Calculated properties

1. monoclinic hafnium oxide (P21/c, no. 14), complex formed by an interstitial Cu atom and a substitutional N impurity at the O site, charge +1, spin 1/2, on the O site with 3 Hf at a mean 2.08 Å, about C1 symmetry: r2SCAN on HSE06 geometries total net spin on copper atoms 0.51 electrons, total net spin on hafnium atoms 0.01 electrons, total net spin on nitrogen atoms 0.16 electrons, total net spin on oxygen atoms 0.32 electrons